First-principles data

DFT (r2SCAN) gives Pd2TaTi3 (space group P4/mmm) an atomic volume of 16 Å³/atom.